First-principles data

formula	system	method	remark	result
amorphous SiO2 of ordinary density, built by bond switching	one CO molecule, at one cell's bottleneck, in a ring of 7 Si and 7 O atoms, centred 2.36 Å from the nearest atom of the undisturbed glass, closest contact C to O 2.57 Å, at the transition state	r2SCAN+rVV10	the glass is a bond-switching model	harmonic wavenumber ν̃ of the highest-frequency guest mode in a rigid glass matrix 2150 cm^-1; 2nd highest harmonic frequency from the guest-only partial Hessian 250 cm^-1; 3rd highest harmonic eigenfrequency of the guest with the glass immobilised 230 cm^-1; 4th highest harmonic eigenfrequency of the guest with the glass immobilised 210 cm^-1; 5th highest harmonic eigenfrequency of the guest with the glass immobilised 190 cm^-1
a-SiCN:H (39 at.% H, Si36N22C28H54)	one HCl molecule, guest stationary in the most stable position of one cell, its centre 2.37 Å from the nearest atom of the empty glass, nearest guest–host pair H–N at 2.00 Å	r2SCAN+rVV10	the glass is a bond-switching model; for the intact gas, which may also react with the glass	harmonic wavenumber ν̃ of the highest-frequency guest mode in a rigid glass matrix 2310 cm^-1; 2nd highest harmonic frequency from the guest-only partial Hessian 690 cm^-1; 3rd highest harmonic eigenfrequency of the guest with the glass immobilised 620 cm^-1; 4th highest harmonic eigenfrequency of the guest with the glass immobilised 150 cm^-1; 5th highest harmonic eigenfrequency of the guest with the glass immobilised 100 cm^-1; 6th highest harmonic eigenfrequency of the guest with the glass immobilised 80 cm^-1
a-C:H with a hydrogen content of 36 at.% (simulation cell C96H54)	one CO2 molecule, migration bottleneck of one amorphous cell, 21 C in the ring, nearest atom of the unperturbed glass 1.52 Å from the centre, shortest contact O···H = 1.83 Å, at the saddle point	r2SCAN+rVV10	the glass is a bond-switching model; for the intact gas, which may also react with the glass	harmonic wavenumber ν̃ of the highest-frequency guest mode in a rigid glass matrix 2440 cm^-1; 2nd highest harmonic frequency from the guest-only partial Hessian 1360 cm^-1; 3rd highest harmonic eigenfrequency of the guest with the glass immobilised 550 cm^-1; 4th highest harmonic eigenfrequency of the guest with the glass immobilised 510 cm^-1; 5th highest harmonic eigenfrequency of the guest with the glass immobilised 380 cm^-1; 6th highest harmonic eigenfrequency of the guest with the glass immobilised 230 cm^-1
amorphous SiOCN with 11% H (modelled as Si40O40N18C10H14)	one Xe atom, at one cell's lowest site, centred 2.91 Å from the nearest atom of the undisturbed glass, closest contact Xe to H 2.91 Å, at rest	r2SCAN+rVV10	the glass is a bond-switching model	harmonic wavenumber ν̃ of the highest-frequency guest mode in a rigid glass matrix 50 cm^-1; 2nd highest harmonic frequency from the guest-only partial Hessian 50 cm^-1; 3rd highest harmonic eigenfrequency of the guest with the glass immobilised 30 cm^-1